We ran N12 on a neutral C interstitial defect in Y2PdAg (P4/mmm, no. 123) (32-atom cell, from the pure elements) (remark: doubtful: it includes the strain energy of another functional's geometry) and found that its E_form is 0.50 eV.